How well do first-principles methods describe anticotunnite Li2S?

Bulk modulus
- calculated, GGA-PBE: 40 GPa
- calculated, r²SCAN: 41.6 GPa
- calculated, PBEsol+D3(BJ): 50 GPa
- calculated, PBEsol+D3: 48.36 GPa
- calculated, GGA-PBEsol: 43.58 GPa
- calculated, PET-OMat-S (machine-learned potential): 39.77 GPa
- lab: 137 GPa (anti-PbCl2 type)